DFT results

TlC2N3 in Imm2; r2SCAN+rVV10; static k value 9
BeICl in I212121, temperature: 300, bands: hse06, carriers: holes, doping: 19; strained cells' stresses (r2SCAN); longitudinal modulus used as AMSET input 32 GPa
Al<sub>2</sub>CdSiAs<sub>4</sub> in I-42m; r2SCAN+rVV10; volume per atom 23 Å³/atom
GaIr<sub>2</sub>Li<sub>5</sub>Si<sub>2</sub> in R-3m; r²SCAN; mass per unit volume 6.18 g/cc; energy relative to competing phases 38 meV per atom; D(E<sub>F</sub>) 0.17 per eV per atom